Q: What does r²SCAN, against HSE06's band edges give for an oxygen-site vacancy in double perovskite NbAlSr2O6?
A: The donor depth below Ec is 0.53 eV, the energy of the defect's acceptor level (E_VBM = 0) is 4.18 eV and the depth ΔE of the deepest defect level from the closer of Ec and Ev is 1.15 eV.